ZnCdSiF8 in Cm; HSE06 hybrid DFT; volume 11.6 Å3/atom
BS2 in P21/c, substitutional C on the B site (site 2 of 2), substitution level 1/8; r²SCAN+D3(BJ); substitution energy 3.26 eV
Sr3CaHf4O12 in Pm, Sc substituting for Hf (site 2 of 2), 1 in 8; AK13; net spin magnetization integrated over the cell 1.002 μB; highest spin magnetic moment among all atomic sites 0.123 μB
Ti6In2O in P-3m1, (10-10) surface, 20.3 Å film; MACE-MPA-0 (machine-learned potential); γ_surf 1.45 J m-2
ordered Hf0.25Zr0.25Ti0.5S2 in P-1; PET-MAD-S 1.6 (machine-learned potential) (remark: doubtful: it includes the strain energy of another functional's geometry); ΔE_mix vs. C2/m ZrTiS4 and C2/m HfTiS4 -0.564 meV per atom
Ag5InF8 in I-4, neutral interstitial O atom, 28-site supercell; r2SCAN meta-GGA; greatest distance moved by any host atom 0.747 Å
NiAl2 (100) surface in I4/mmm, 4.0 Å slab; mBEEF; WF 4.54 eV
ZnAl (100) surface in P4/nmm, 9.8 Å slab; HSE06 hybrid DFT; calculated electronic band gap 0.00 eV
Zr4NbN4 in I4/m, neutral Zr interstitial, 36-atom cell, from the pure elements; HSE06 hybrid DFT (remark: doubtful: it includes the strain energy of another functional's geometry); defect formation energy 8.59 eV
TiTaMo2 (110) surface in Cmcm, 10.3 Å slab; rev-vdW-DF2 (remark: doubtful: it includes the strain energy of another functional's geometry); γ_surf 3.05 J m-2
Sc2Pt3CuSi4 in P-4m2; vdW-DF3-opt2; near-Fermi-level density of states (DOS, window half-width ≈ 0.4 eV) 0.454 states/eV per atom
Pd4GaAl3 in R3, neutral N interstitial, 32-atom cell, from the pure elements; PET-MAD-S 1.6 (machine-learned potential); defect formation energy 1.87 eV
W2Sn2TeS7 in P1; BEEF-vdW (remark: doubtful: it includes the strain energy of another functional's geometry); ΔE_mix vs. Cm WSnTe4 and Cm WSnS4 -7.995 meV per atom
Ga2B4As3Sb3 in P3m1, neutral vacancy on the As sublattice (next to 1 B), 36-site supercell; HSE06 hybrid DFT; highest spin magnetic moment among all atomic sites 0.304 μB
Ba2PoMnO6 (110) surface in Fm-3m, 5.8 Å slab; HSE06 hybrid DFT (remark: not the ground state; doubtful: it includes the strain energy of another functional's geometry); γ_surf 0.77 J m-2
Co5NiGa6, film, in (010) orientation,, approx. thickness: 12 Å, orientation: {110} (parent cubic basis), substitution: Rh for outermost Co; GGA-PBEsol; mean NN distance 2.456 Å; thickness t measured between outermost atomic centres 10.86 Å; minimum distance d_min from a substitution site to any atom in the rest of the slab 2.469 Å